When scandium chloride (P63/mcm) is calculated with r²SCAN, the net magnetic moment is 0.0 μB/atom.

When tantalum disilicide (I4/mmm) is calculated with r²SCAN+rVV10, the net magnetic moment is 0.0 μB/atom.

We ran r²SCAN+rVV10 on Li3BN2 (I4/mmm) and found that its net magnetic moment is 0.0 μB/atom.

When Tl2PoI6 (Fm-3m) is calculated with r²SCAN+rVV10, the net magnetic moment is 0.0 μB/atom.

When ThOs4P12 (Im-3) is calculated with r²SCAN, the net magnetic moment is 0.0 μB/atom.

We ran r²SCAN on barium hydroxybromide (P63mc) and found that its net magnetic moment is 0.0 μB/atom.

We ran r²SCAN+rVV10 on NaIO3·H2O (P1) and found that its net magnetic moment is 0.0 μB/atom.

When Li2CaMg2Tl5 (P4/mmm) is calculated with GGA-PBEsol, the net magnetic moment is 0.0 μB/atom.

We ran r²SCAN on Th4Si3Te2 (R-3m) and found that its net magnetic moment is 0.0 μB/atom.

We ran r²SCAN on HfRuGe (P-62m) and found that its net magnetic moment is 0.0 μB/atom.

We ran r²SCAN on Ba2NiSi (Pmmn) (remark: the magnetic order is undecided) and found that its net magnetic moment is 0.1 μB/atom.

When CaGe2As2S2 (P-3m1) is calculated with r²SCAN+rVV10, the net magnetic moment is 0.0 μB/atom.

We ran r²SCAN on KNa2AuO2 (Pnnm) and found that its net magnetic moment is 0.0 μB/atom.

When LiNb2Se4 (Pmma) is calculated with r²SCAN+D4, the net magnetic moment is 0.0 μB/atom.

We ran r²SCAN+rVV10 on Li2FeGaTe4 (P-4m2) and found that its net magnetic moment is 0.0 μB/atom.

When Sr2O(CN2) (R-3m) is calculated with r²SCAN, the net magnetic moment is 0.0 μB/atom.